We ran r²SCAN on Li2GeIrO6 [R3, rhombohedral] and found that its bulk modulus B0 is 169 GPa. When UCr2O6 [P-31m, trigonal] is calculated with r²SCAN, the bulk modulus B0 is 221 GPa.